DFT results

With LAK on r2SCAN geometries, we obtain for a Ga atom (bonded to 4 O; 3.67 Å from the defect) at interstitial H (charge +1; as a hydroxyl; nearest metals In at 2.5 Å, In at 2.7 Å, In at 2.7 Å, Zn at 2.7 Å and Ga at 2.7 Å) in melt-quenched amorphous InGaZnO4 (quench rate 3 K/ps) (remark: such values missed their lab check; a learned potential made the glass) a ⁷¹Ga quadrupolar coupling constant C_Q of 26.9 MHz. Calculations on a Ga atom (bonded to 4 O; 3.22 Å from the defect) at an O vacancy holding one H (charge +1; as H on metal; the missing O was bonded to 1 In, 1 Ga and 2 Zn; nearest metals Ga at 1.8 Å, Zn at 1.9 Å, In at 2.4 Å, Zn at 2.6 Å and Ga at 3.6 Å) in amorphous mixed oxide of indium, gallium and zinc in the atomic proportions 1:3:2 with LAK on r2SCAN geometries (remark: such values missed their lab check; a learned potential made the glass) yield a ⁷¹Ga quadrupolar coupling constant C_Q of 14.8 MHz.